DFT results

Within SevenNet-l3i5 (machine-learned potential), Ir substituting for Ta (6-fold site) in Ta3B2 (space group P4/mbm, No. 127) (site fraction 1/18) is found to have an energy of substitution of 1.44 eV.
Within DFT-HSE06, Zn substituting for Cu in CoCuAl2 (space group Fm-3m, No. 225) (site fraction 1/8) (remark: doubtful) is found to have an energy of substitution of 0.70 eV.
Within DFT-HSE06, Tl substituting for Al in LaGa6Al (space group P4/mmm) (1 in 4) is found to have a density of electronic states g(E) within roughly 0.4 eV on either side of the Fermi level of 0.288 states/eV per atom.
Within DFT-r2SCAN, Sc8C3N (space group R-3m, No. 166) is found to have a density of electronic states g(E) within roughly 0.4 eV on either side of the Fermi level of 0.584 states/eV per atom.
Within DFT (LDA), the (10-10) facet of ZrTi5 (space group P-62m, No. 189) (d_slab = 4.4 Å) is found to have a density of electronic states g(E) within roughly 0.2 eV on either side of the Fermi level of 2.069 states/eV per atom.
Within optB88-vdW, Ba substituting for Sr in SrCaAu2Sn2 (space group P-3m1, No. 164) (site fraction 1/6) (remark: doubtful) is found to have a density of electronic states g(E) within roughly 0.4 eV on either side of the Fermi level of 0.382 states/eV per atom.
Within r2SCAN+rVV10, H substituting for O (4-fold site) in NiCu3O6 (space group Cmmm, No. 65) (site fraction 1/18) is found to have a spin polarization near the Fermi level of -19.71 %.
BaAgCrTe3 (space group P21/m, No. 11) was studied in DFT-PBEsol, where its lowest q = 0 optical phonon frequency ν_opt (minus sign if imaginary) equals 38.44 cm⁻¹.
Ta substituting for Mo in TiWMo2Co12 (space group P-6m2, No. 187) (site fraction 1/6) was studied in OFR2, where its density of electronic states g(E) within roughly 0.4 eV on either side of the Fermi level equals 0.913 states/eV per atom.
Ti3Sn (space group Pmmn, No. 59) was studied in BEEF-vdW, where its cell volume per atom equals 18.0 A^3/atom.
Within SCAN+rVV10, Mo substituting for W (next to 2 S and 4 Se) in W3ReSSe7 (space group P1, No. 1) (site fraction 1/6) (remark: doubtful: it includes the strain energy of another functional's geometry) is found to have an energy of substitution of -0.65 eV.
The (010) facet of MnBiO4 (space group Cmmm, No. 65) (d_slab = 13.5 Å) was studied in DFT-HSE06, where its computed Eg equals 0.00 eV.
Within DFT-PBEsol, the (100) facet of CoPTe (space group Pca21, No. 29) (d_slab = 5.8 Å) is found to have an electron affinity of 4.55 eV.
The (100) facet of Rb2RuCl5Br (space group I4mm, No. 107) (d_slab = 7.0 Å) was studied in DFT-PBEsol, where its specific surface energy equals 0.11 J/m2.
Within DFT-PBEsol, Fe2Pt2Cu5Ni (space group Pm, No. 6) is found to have a cell volume per atom of 12.3 A^3/atom.
Within r2SCAN+rVV10, a neutral H interstitial defect in Cs3SO4F (space group P-43m, No. 215) (pure-element reservoirs, 36-atom supercell) (remark: doubtful: it includes the strain energy of another functional's geometry) is found to have a defect formation enthalpy ΔHf of 2.43 eV.